Simulation summary

- SnSSe in No. 109, substitutional Bi on the Sn site, 1 in 8: PBEsol substitution energy 0.93 eV